compound; case; functional; remark; result
adsorbed AlF on the Al/Ir-terminated (110) surface of IrAl; in-plane cell area 1.02 nm²; RPBE//rev-vdW-DF2; "not checked against measurements; the surface itself rearranges"; mean adsorption energy per adsorbate at 13.7 per nm² (negative values mean binding) -1.73 eV
cycloocta-1,5-diene adlayer on Ir(211); 1.09 nm² cell, cod: 1,5-cyclooctadiene; optB88-vdW//rev-vdW-DF2; "not checked against measurements; a forced packing, past saturation"; mean adsorption energy per adsorbate at 3.7 per nm² (negative values mean binding) -1.64 eV
NO adlayer on Si-terminated TaSi2(10-12); in-plane cell area 1.53 nm²; rev-vdW-DF2; "not checked against measurements; the surface itself rearranges; at best metastable in rev-vdW-DF2; a forced packing, past saturation"; mean adsorption energy per adsorbate at 10.5 per nm² (negative values mean binding) -1.88 eV
adlayer of cymene on Ru(10-15); 1.69 nm² cell, cymene: p-cymene; optB88-vdW//rev-vdW-DF2; not checked against measurements; "mean adsorption energy per adsorbate at 0.6 per nm² (negative values mean binding) -2.74 eV; mean adsorption energy per adsorbate at 1.2 per nm² (negative values mean binding) -2.56 eV; mean adsorption energy per adsorbate at 1.8 per nm² (negative values mean binding) -2.41 eV; mean adsorption energy per adsorbate at 2.4 per nm² (negative values mean binding) -1.86 eV"
adsorbed PF3 on the Al/Ru-terminated (110) surface of RuAl; in-plane cell area 1.01 nm²; RPBE//rev-vdW-DF2; not checked against measurements; "mean adsorption energy per adsorbate at 1.0 per nm² (negative values mean binding) -1.50 eV; mean adsorption energy per adsorbate at 2.0 per nm² (negative values mean binding) -1.52 eV; mean adsorption energy per adsorbate at 3.0 per nm² (negative values mean binding) -1.48 eV; mean adsorption energy per adsorbate at 3.9 per nm² (negative values mean binding) -1.42 eV; mean adsorption energy per adsorbate at 4.9 per nm² (negative values mean binding) -1.19 eV; mean adsorption energy per adsorbate at 5.9 per nm² (negative values mean binding) -0.79 eV"
an adlayer of NH3 on Rh(211); 1.07 nm² cell; rev-vdW-DF2; -; "mean adsorption energy per adsorbate at 0.9 per nm² (negative values mean binding) -1.21 eV; mean adsorption energy per adsorbate at 3.7 per nm² (negative values mean binding) -1.02 eV; mean adsorption energy per adsorbate at 5.6 per nm² (negative values mean binding) -0.85 eV; mean adsorption energy per adsorbate at 7.5 per nm² (negative values mean binding) -0.70 eV"
an adlayer of C6H6 on Mo(110); 1.75 nm² cell; optB88-vdW//rev-vdW-DF2; not checked against measurements; "mean adsorption energy per adsorbate at 0.6 per nm² (negative values mean binding) -2.40 eV; mean adsorption energy per adsorbate at 1.1 per nm² (negative values mean binding) -2.37 eV; mean adsorption energy per adsorbate at 1.7 per nm² (negative values mean binding) -2.31 eV; mean adsorption energy per adsorbate at 2.3 per nm² (negative values mean binding) -2.27 eV; mean adsorption energy per adsorbate at 2.9 per nm² (negative values mean binding) -1.69 eV"
adlayer of iPr-dad on Al/Co-terminated CoAl(110); 1.6 nm² cell, iPr-dad: 1,4-diisopropyl-1,4-diazabutadiene; optB88-vdW//rev-vdW-DF2; "not checked against measurements; at best metastable in rev-vdW-DF2; a forced packing, past saturation"; mean adsorption energy per adsorbate at 3.1 per nm² (negative values mean binding) -0.20 eV
adsorbed CO on the Co/Si-terminated (110) surface of CoSi2; in-plane cell area 1.21 nm²; RPBE//rev-vdW-DF2; not checked against measurements; "mean adsorption energy per adsorbate at 9.9 per nm² (negative values mean binding) -0.88 eV; mean adsorption energy per adsorbate at 10.7 per nm² (negative values mean binding) -0.72 eV"
an adlayer of cod on Pt(111); 1.29 nm² cell, cod: 1,5-cyclooctadiene; RPBE//rev-vdW-DF2; "not checked against measurements; a forced packing, past saturation"; "mean adsorption energy per adsorbate at 3.9 per nm² (negative values mean binding) 1.07 eV; mean adsorption energy per adsorbate at 4.7 per nm² (negative values mean binding) 2.93 eV"
an adlayer of CH3 on Al-terminated θ-CuAl2(001); 1.46 nm² cell; RPBE//rev-vdW-DF2; "not checked against measurements; the surface itself rearranges"; "mean adsorption energy per adsorbate at 4.1 per nm² (negative values mean binding) -1.89 eV; mean adsorption energy per adsorbate at 6.8 per nm² (negative values mean binding) -1.80 eV; mean adsorption energy per adsorbate at 8.9 per nm² (negative values mean binding) -1.58 eV"
CH3 on Si-terminated t-WSi2(112); in-plane cell area 1.24 nm²; rev-vdW-DF2; not checked against measurements; "mean adsorption energy per adsorbate at 0.8 per nm² (negative values mean binding) -2.90 eV; mean adsorption energy per adsorbate at 3.2 per nm² (negative values mean binding) -2.84 eV; mean adsorption energy per adsorbate at 4.8 per nm² (negative values mean binding) -2.78 eV"
adlayer of iPr-dad on Co(0001); 1.33 nm² cell, iPr-dad: 1,4-diisopropyl-1,4-diazabutadiene; rev-vdW-DF2; "not checked against measurements; a forced packing, past saturation"; mean adsorption energy per adsorbate at 3.0 per nm² (negative values mean binding) -0.55 eV
layer of Zn adatoms on the (110) surface of W; in-plane cell area 1.14 nm²; rev-vdW-DF2; "not checked against measurements; at best metastable in rev-vdW-DF2; lies above a mixture of thinner and denser layers in rev-vdW-DF2"; mean adsorption energy per adsorbate at 14.9 per nm² (negative values mean binding) -1.67 eV
an adlayer of CO on Mo/N-terminated β-Mo2N(001); 1.08 nm² cell; optB88-vdW//rev-vdW-DF2; "not checked against measurements; the surface itself rearranges; at best metastable in rev-vdW-DF2"; mean adsorption energy per adsorbate at 14.8 per nm² (negative values mean binding) -1.07 eV
layer of PF3 adsorbed on the molybdenum/silicon-terminated (110) face of tetragonal-phase MoSi2; in-plane cell area 1.25 nm²; RPBE//rev-vdW-DF2; not checked against measurements; "mean adsorption energy per adsorbate at 0.8 per nm² (negative values mean binding) -1.16 eV; mean adsorption energy per adsorbate at 1.6 per nm² (negative values mean binding) -1.16 eV; mean adsorption energy per adsorbate at 2.4 per nm² (negative values mean binding) -1.14 eV; mean adsorption energy per adsorbate at 3.2 per nm² (negative values mean binding) -1.11 eV; mean adsorption energy per adsorbate at 4.0 per nm² (negative values mean binding) -1.04 eV; mean adsorption energy per adsorbate at 4.8 per nm² (negative values mean binding) -1.02 eV"
an adlayer of NO on Si-terminated C54-TiSi2(111); 1.36 nm² cell; r²SCAN+rVV10//rev-vdW-DF2; "not checked against measurements; the surface itself rearranges; the program warned about an electronic state"; mean adsorption energy per adsorbate at 13.2 per nm² (negative values mean binding) -1.95 eV
adsorbed AlCl on the Al/Ni-terminated (110) surface of NiAl; in-plane cell area 0.94 nm²; RPBE//rev-vdW-DF2; not checked against measurements; "mean adsorption energy per adsorbate at 1.1 per nm² (negative values mean binding) -2.01 eV; mean adsorption energy per adsorbate at 6.4 per nm² (negative values mean binding) -1.94 eV; mean adsorption energy per adsorbate at 7.5 per nm² (negative values mean binding) -1.92 eV; mean adsorption energy per adsorbate at 8.5 per nm² (negative values mean binding) -1.82 eV; mean adsorption energy per adsorbate at 9.6 per nm² (negative values mean binding) -1.67 eV; mean adsorption energy per adsorbate at 10.7 per nm² (negative values mean binding) -1.41 eV"
an adlayer of C6H6 on Ru/Si-terminated CsCl-type RuSi(110); 0.97 nm² cell; optB88-vdW//rev-vdW-DF2; not checked against measurements; "mean adsorption energy per adsorbate at 1.0 per nm² (negative values mean binding) -0.64 eV; mean adsorption energy per adsorbate at 2.1 per nm² (negative values mean binding) -0.51 eV"
adsorbed CH3 on the N/Ti-terminated (100) surface of TiN; in-plane cell area 1.07 nm²; r²SCAN+rVV10//rev-vdW-DF2; not checked against measurements; "mean adsorption energy per adsorbate at 0.9 per nm² (negative values mean binding) -1.85 eV; mean adsorption energy per adsorbate at 2.8 per nm² (negative values mean binding) -1.84 eV; mean adsorption energy per adsorbate at 5.6 per nm² (negative values mean binding) -1.79 eV; mean adsorption energy per adsorbate at 6.5 per nm² (negative values mean binding) -1.75 eV; mean adsorption energy per adsorbate at 7.5 per nm² (negative values mean binding) -1.68 eV; mean adsorption energy per adsorbate at 8.4 per nm² (negative values mean binding) -1.59 eV"
adsorbed NH3 on the Si/Ti-terminated (0001) surface of Ti5Si3; in-plane cell area 1.44 nm²; optB88-vdW//rev-vdW-DF2; "not checked against measurements; a forced packing, past saturation; its magnetic state may differ from rev-vdW-DF2's; the program warned about an electronic state"; mean adsorption energy per adsorbate at 6.9 per nm² (negative values mean binding) -0.79 eV
surface-bound AlCl on the (111) facet of copper; in-plane cell area 0.9 nm²; r²SCAN+rVV10//rev-vdW-DF2; "not checked against measurements; the surface itself rearranges; at best metastable in rev-vdW-DF2"; mean adsorption energy per adsorbate at 13.3 per nm² (negative values mean binding) -2.17 eV
CH3 adlayer on Si-terminated MnP-type RhSi(011) (b < a < c); in-plane cell area 1.58 nm²; rev-vdW-DF2; not checked against measurements; "mean adsorption energy per adsorbate at 8.8 per nm² (negative values mean binding) -2.12 eV; mean adsorption energy per adsorbate at 10.1 per nm² (negative values mean binding) -2.03 eV"
PF3 adlayer on the Si-terminated PtSi(011) surface (axes b < a < c); in-plane cell area 1.58 nm²; optB88-vdW//rev-vdW-DF2; "not checked against measurements; lies above a mixture of thinner and denser layers in rev-vdW-DF2"; "mean adsorption energy per adsorbate at 1.3 per nm² (negative values mean binding) -0.32 eV; mean adsorption energy per adsorbate at 1.9 per nm² (negative values mean binding) -0.32 eV; mean adsorption energy per adsorbate at 2.5 per nm² (negative values mean binding) -0.46 eV; mean adsorption energy per adsorbate at 3.2 per nm² (negative values mean binding) -0.48 eV; mean adsorption energy per adsorbate at 3.8 per nm² (negative values mean binding) -0.52 eV; mean adsorption energy per adsorbate at 4.4 per nm² (negative values mean binding) -0.49 eV"
layer of adsorbed NO on the Al-terminated γ-TiAl(110) slab; in-plane cell area 1.37 nm²; r²SCAN+rVV10//rev-vdW-DF2; "not checked against measurements; the slab's lower magnetic state isn't used"; "mean adsorption energy per adsorbate at 0.7 per nm² (negative values mean binding) -3.88 eV; mean adsorption energy per adsorbate at 2.9 per nm² (negative values mean binding) -3.66 eV"
an adlayer of iPr-dad on Co/Si-terminated CoSi(100); 1.56 nm² cell, iPr-dad: 1,4-diisopropyl-1,4-diazabutadiene; optB88-vdW//rev-vdW-DF2; not checked against measurements; "mean adsorption energy per adsorbate at 0.6 per nm² (negative values mean binding) -2.74 eV; mean adsorption energy per adsorbate at 1.3 per nm² (negative values mean binding) -2.75 eV; mean adsorption energy per adsorbate at 1.9 per nm² (negative values mean binding) -2.39 eV; mean adsorption energy per adsorbate at 2.6 per nm² (negative values mean binding) -1.73 eV"
PF3 adlayer on Si-terminated Mo3Si(110); in-plane cell area 1.35 nm²; RPBE//rev-vdW-DF2; not checked against measurements; "mean adsorption energy per adsorbate at 5.2 per nm² (negative values mean binding) -0.39 eV; mean adsorption energy per adsorbate at 5.9 per nm² (negative values mean binding) -0.21 eV"
an adlayer of NH3 on Sc/Si-terminated ScSi(010) (axes c < a < b); 1.16 nm² cell; optB88-vdW//rev-vdW-DF2; not checked against measurements; "mean adsorption energy per adsorbate at 0.9 per nm² (negative values mean binding) -1.05 eV; mean adsorption energy per adsorbate at 3.4 per nm² (negative values mean binding) -1.01 eV"
adlayer of tmeda on Ni(111); 0.85 nm² cell, tmeda: tetramethylethylenediamine; optB88-vdW//rev-vdW-DF2; not checked against measurements; "mean adsorption energy per adsorbate at 1.2 per nm² (negative values mean binding) -1.74 eV; mean adsorption energy per adsorbate at 2.4 per nm² (negative values mean binding) -1.29 eV"
AlCl adlayer on Al-terminated Al3Ti(110); in-plane cell area 1.4 nm²; r²SCAN+rVV10//rev-vdW-DF2; "not checked against measurements; at best metastable in rev-vdW-DF2; lies above a mixture of thinner and denser layers in rev-vdW-DF2"; mean adsorption energy per adsorbate at 4.3 per nm² (negative values mean binding) -2.42 eV
adsorbed NH3 layer on N-terminated ε-phase TaN(10-11); in-plane cell area 1.12 nm²; optB88-vdW//rev-vdW-DF2; "not checked against measurements; the program warned about an electronic state"; mean adsorption energy per adsorbate at 7.1 per nm² (negative values mean binding) -0.86 eV
C6H6 adlayer on Si-terminated Mo5Si3(110); in-plane cell area 1.68 nm²; rev-vdW-DF2; not checked against measurements; mean adsorption energy per adsorbate at 4.2 per nm² (negative values mean binding) -0.53 eV